Simulation summary

Within r2SCAN + Landauer transport, S at the Σ5(001) twist GB in fcc Cu (substituting for Cu, 3.13 solute atoms per nm²) (remark: this method missed its lab check on pure metals' clean boundaries; the solute changed the boundary's structure; may not be converged) is found to have a solute-induced increase in specific grain boundary resistance of 0.521 fΩ m², a resistance–area product (RA) of 0.679 fΩ m², a mean electron reflection probability of 42.9 % and a conductance per area from the Landauer formula of 0.6315 ×10¹⁵ S/m².

the second intermediate in the aqueous cleavage of the Si-Sn bond of Si(OH)3-SnH3 (a cluster model of SiGeSn) by F⁻ (3 further explicit waters, etchant at 1 mol/L, associative path; at this point: with the bond broken and a new group on the center) was studied in B3LYP-D4/C-PCM, where its Si(central)–Sn(leaving) bond length equals 4.886 angstrom, its length of the new Si-F bond equals 1.611 angstrom and its angle between the newly bound group and the leaving group at the reaction center equals 157 °.

Within ωB97X-D3(BJ), gaseous Fe(acac)2⁺ (sextet, cation of: bis(acetylacetonato)iron) is found to have a zero-point energy correction of 6.185 eV.

Within HSE06 (partly with r2SCAN force constants) + T-matrix and Boltzmann transport, interstitial iron in zinc-blende gallium monoarsenide (F-43m, No. 216) (neutral, 2 unpaired electrons, 1e20 defects/cm³, 300 K, relaxation-time approximation) (remark: the same calculation in r2SCAN missed its lab check; leaves out scattering by the defect's spin or reorientation) is found to have a phonon frequency at 50% cumulative lattice thermal conductivity of 1.5 THz and a mean free path below which phonons carry 50% of the heat of 220 nm.

Within transition-state theory on ωB97M-V//r2SCAN+rVV10, the reaction O-H* + SiH3Cl → O-SiH2Cl* + H2 on amorphous SiO<sub>2</sub> with 4.1 OH/nm² (1.45 nm² cell, gas at 10 Pa) (remark: r2SCAN+rVV10 missed its lab check on sticking probabilities; one patch of a glass that a learned potential made; the slab has a lower form; with estimated vibrations) is found to have a log10 of the first-order rate constant for reaction of the adsorbed species, in s⁻¹, at 250 °C of -0.9.

the surface reaction Al(CH<sub>3</sub>CH(CH<sub>2</sub>)CH<sub>3</sub>)(ads) + H(ads) → Al(ads) + CH<sub>3</sub>CH(CH<sub>3</sub>)CH<sub>3</sub>(ads) on NiAl(110) with Al/Ni termination was studied in optB88-vdW//rev-vdW-DF2 (remark: the same calculation in rev-vdW-DF2 missed its lab check), where its barrier height from the separately adsorbed reactants equals 1.76 eV.

the elementary step Ta(NH)Br<sub>3</sub>* → Ta(HBr)NBr<sub>2</sub>* on the N termination of ε-TaN(10-11) was studied in harmonic transition-state theory on optB88-vdW//rev-vdW-DF2 (remark: the same calculation in rev-vdW-DF2 missed its lab check on barriers; only an estimate, as no saddle converged), where its decadic logarithm of the forward rate coefficient in s⁻¹ at 200 °C equals -8.8, its decadic logarithm of the forward rate coefficient in s⁻¹ at 300 °C equals -4.9, its decadic logarithm of the forward rate coefficient in s⁻¹ at 400 °C equals -2.2 and its log10 of the reverse rate constant in s⁻¹ at 300 °C equals 7.4.

the gas-phase dissociation SiMe2Br2⁻ → SiMeBr2 + CH3⁻ was studied in ωB97M-V//ωB97X-D3(BJ) (remark: not checked against measurements), where its E<sub>diss</sub> at 0 K equals 4.15 eV.

A surface O atom (bonded to 2 Ru, and to Si of the adsorbate; 0.6 Å above the adsorbate-free surface's top heavy atom) beside reacted Si(nPr)Cl3 (split into C3H7ClSi (on O and Ru) and 2 × Cl (on Ru)) on O-precovered Ru(0001) (0.25 ML, hcp sites, 2×2) (coverage 0.99 per nm²) was studied in r2SCAN+rVV10 (remark: other products may be lower), where its length of the shortest oxygen–ruthenium bond equals 2.13 angstrom, its longest O-Ru bond distance equals 2.29 angstrom and its distance from surface O to the bonded Si atom of the adsorbate equals 1.67 angstrom.

Within PBE0-D3(BJ), gaseous W(tBu)Cl5 is found to have an electric dipole moment of 3.52 D, an E(HOMO) of -7.71 eV, a calculated HOMO-LUMO energy gap of 3.25 eV, a zero-point vibrational energy of 336.8 kJ mol⁻¹, a standard molar entropy at 298 K of 510 J/(mol K) and a harmonic wavenumber of the most intense infrared absorption of 377 cm⁻¹.

A surface Co atom (bonded to 9 Co, and to C and O of the adsorbate; 0.1 Å above the adsorbate-free surface's top heavy atom) beside intact adsorbed MeCHO on clean Co(0001) (coverage 1.19 per nm²) was studied in r2SCAN on r2SCAN+rVV10 geometries, where its ground-state partial charge on Co from Bader analysis equals 0.12 e, its Q<sub>Bader</sub> of Co (final state, incl. core-hole charge) equals 0.00 e, its local spin magnetic moment on Co in the ground state equals 1.50 μ_B and its local spin moment of Co in the presence of the core hole equals 0.29 μ_B.

Within r2SCAN+rVV10 with spin–orbit coupling, intralayer O interstitial in free-standing monolayer 2H-MoSe<sub>2</sub> (remark: such values missed their lab check) is found to have a (+/0) defect level above the top of the valence band of -0.34 eV, a (+/0) defect level below the bottom of the conduction band of 1.81 eV, an ε(+1/0) vs. vacuum of -5.82 eV, a (0/−) defect level above the top of the valence band of 1.74 eV, a (0/−) defect level below the bottom of the conduction band of -0.28 eV and an ε(0/-1) vs. vacuum of -3.74 eV.